Q: What does DFT (PBEsol) give for CuGeSiP₃ (Cc) (remark: doubtful: the gap is so narrow that the bands may be inverted)?
A: The mean electron mass is 0.28 m_e.